Calculated properties

Calculations on the band of the bend of OH bonded to Ru and Si (one mode per cell) at the reacting site after the step O-H* + RuCp2 → O-Ru(C5H5)* + CpH on alpha-cristobalite SiO2 (101) surface carrying 4.9 × 10¹⁴ single silanols/cm² (cell covering 1.6 square nanometres) with DFT (PBEsol) (remark: not checked against measurements; the product may have lower forms; rough, from few k-points) yield an integrated IR absorption intensity per cell, summed over both in-plane polarisations of 380 km/mol.

With r2SCAN+rVV10, we obtain for the band of the bend of SiH bonded to three Si (2 modes per cell) at the reacting site after the step Si-H* + MoO2Cl2 → Si-MoO2Cl* + HCl on H-terminated Si(100)-(2×1) (one H per dimer atom) (cell covering 1.2 square nanometres) (remark: not checked against measurements; this method's intensities are noisy on Si and Ge, and weak ones by twofold or more; the product may have lower forms) an infrared intensity per cell for polarization perpendicular to the surface of 0.3 km/mol.